First-principles data

Q: What does r²SCAN give for BaY2Mg2C3 (space group P-1)?
A: The formation energy is -0.3 eV atom⁻¹.

Q: What does optB86b-vdW give for Bi2SnSb2Se4 (space group P-3m1)?
A: The formation energy is -0.3 eV atom⁻¹.

Task: estimate the r²SCANh result for BeV4O9 (space group P4/n).
Answer: maximum magnetic moment on an individual atom 0.69 Bohr magnetons, μ_0M 0.00 T and energy by which FM order is favored over the best competing order -37 meV per magnetic atom

Q: What does r²SCAN give for YPdPt4Al2 (space group I4/mmm)?
A: The volumetric mass density is 13.55 g/cm3, the energy relative to competing phases is -31 meV per atom, the E_coh is 5.90 eV atom⁻¹ and the electronic DOS g(E_F) is 0.20 per eV per atom.

Q: What does r²SCAN+U give for Cu3MgSi4O12 (space group Pmc21)?
A: The shear modulus is 32 GPa and the E is 79 GPa.

Q: What does r²SCAN give for PtAu2MoO6 (space group Cmmm)?
A: The volumetric mass density is 10.41 g/cm3, the energy relative to competing phases is 271 meV per atom, the E_coh is 4.29 eV atom⁻¹ and the electronic DOS g(E_F) is 0.24 per eV per atom.

Q: What does r²SCAN+rVV10 give for Cr3Mn2(114) (space group I4/mmm)?
A: The surface formation energy is 2.4 J/m^2.

Task: estimate the r²SCAN result for CuGa3O6 (space group P21/c).
Answer: maximum magnetic moment on an individual atom 0.91 Bohr magnetons, μ_0M 0.00 T and energy by which FM order is favored over the best competing order -74 meV per magnetic atom

Task: estimate the r²SCAN+rVV10 result for Mn4HTe2Br3 (space group P2221).
Answer: net spin moment 0.0 μB per atom

Q: What does r²SCAN give for LaCr3 (space group P4/nmm) (remark: the magnetic order is undecided)?
A: The maximum magnetic moment on an individual atom is 3.42 Bohr magnetons, the μ_0M is 0.08 T and the abs(P(E_F)) is 44 %.

Q: What does r²SCAN+rVV10 give for NiAgZnBi2 (space group P1)?
A: The formation energy is 0.0 eV atom⁻¹.

Q: What does r²SCAN give for In6O8(O2) (space group P21/c)?
A: The volumetric mass density is 6.89 g/cm3, the energy relative to competing phases is 127 meV per atom and the E_coh is 4.29 eV atom⁻¹.

Q: What does r²SCAN+U+rVV10 give for CrTiF8 (space group I4/mcm)?
A: The maximum magnetic moment on an individual atom is 1.58 Bohr magnetons, the μ_0M is 0.00 T and the energy by which FM order is favored over the best competing order is -26 meV per magnetic atom.

Task: estimate the r²SCAN+DMFT at 600 K with a fixed double counting result for Zr3NbC4 (space group R-3m).
Answer: minimum of the magnetic-ion character at the VBM and at the CBM (DMFT, 0 if gapless or if the gap is set by a wide band) 0.00 %

Q: What does r²SCAN give for rhodium orthovanadate (RhVO4) (space group P-1)?
A: The volumetric mass density is 6.07 g/cm3, the E_coh is 5.40 eV atom⁻¹ and the electronic DOS g(E_F) is 0.024 per eV per atom.

Q: What does r²SCAN give for MgAlGeN3 (space group P21)?
A: The volumetric mass density is 4.07 g/cm3, the energy relative to competing phases is 15 meV per atom and the E_coh is 4.94 eV atom⁻¹.

Task: estimate the r²SCAN+rVV10 result for LiCdBi(210) (space group Pnma).
Answer: surface formation energy 0.5 J/m^2

Q: What does r²SCAN+rVV10 give for chalcopyrite lithium indium sulfide?
A: The net spin moment is 0.0 μB per atom.

Q: What does r²SCAN+rVV10 give for Rh3SbTe5 (space group Pm)?
A: The formation energy is -0.5 eV atom⁻¹.

Task: estimate the diffusion Monte Carlo on cohesion (with LDA's fixed nodes, against r²SCAN+rVV10) result for phosphorus(V) bromide (PBr5) (space group P4/nmm).
Answer: diffusion Monte Carlo correction to the cohesive energy -0.15 eV atom⁻¹

Q: What does r²SCAN give for Mn6AlSi (space group P4/mmm)?
A: The maximum magnetic moment on an individual atom is 3.55 Bohr magnetons, the μ_0M is 0.35 T, the abs(P(E_F)) is 77 % and the energy by which FM order is favored over the best competing order is -195 meV per magnetic atom.

Q: What does HSE give for YZr4O3N3I4 (space group Pmm2)?
A: The computed electronic band gap is 1.8 eV.

Q: What does r²SCAN give for strontium diiodide (SrI2) (space group P42/nmc)?
A: The volumetric mass density is 4.35 g/cm3 and the E_coh is 3.34 eV atom⁻¹.
Experimentally, SrI2 (Pbca) has a density of 4549 kg/m³ (298 K) and a cohesive energy of 225.5 kcal/mol.

Task: estimate the r²SCAN+rVV10 result for NiCoMnMo4B7N7S8Cl6 (space group P-3).
Answer: volumetric mass density 3.54 g/cm3, energy relative to competing phases 34 meV per atom and E_coh 5.42 eV atom⁻¹

Q: What does r²SCAN+rVV10 give for NbPTe3Se (space group P-1)?
A: The formation energy is -0.2 eV atom⁻¹.

Task: estimate the r²SCAN+rVV10 result for Y2NbS5 (space group C2/c).
Answer: net spin moment 0.0 μB per atom

Q: What does r²SCAN give for Co2IrSn (space group P-3)?
A: The cell volume per atom is 15 Å³ per atom.

Q: What does r²SCAN give for TiSnO4 (space group Cmmm)?
A: The net spin moment is 0.0 μB per atom.

Q: What does r²SCAN+rVV10 give for CdSb4Se4 (space group P-3m1)?
A: The formation energy is -0.3 eV atom⁻¹.

Q: What does HSE give for SnTc2O6 (space group P42/mnm)?
A: The cell volume per atom is 11 Å³ per atom.

Q: What does r²SCAN+rVV10 give for NiFeAl2S5 (space group C2/m)?
A: The net spin moment is 0.0 μB per atom.

Q: What does r²SCAN give for Ba3BiSnO4 (space group P4/nmm)?
A: The volumetric mass density is 6.84 g/cm3, the energy relative to competing phases is 67 meV per atom, the E_coh is 4.78 eV atom⁻¹ and the electronic DOS g(E_F) is 0.13 per eV per atom.